Formula	Symmetry	System	Functional	Remark	Result
L21 YAu2In	-	-	LDA	-	density of states within about 0.2 eV of the Fermi level 0.399 states/eV per atom; mean Fermi velocity 8.443 10⁵ m/s
CaZn2Sb2	P-3m1	+2% equibiaxial strain in (0001), other strain components zero	PBEsol	doubtful	density of states within about 0.2 eV of the Fermi level 0.059 states/eV per atom
GaInSb2	C222	-	PBE	-	density of states within about 0.2 eV of the Fermi level 0.395 states/eV per atom; mean Fermi velocity 10.58 10⁵ m/s
NbMoN2	Pmm2	-	PBE	-	density of states within about 0.2 eV of the Fermi level 0.390 states/eV per atom; mean Fermi velocity 4.599 10⁵ m/s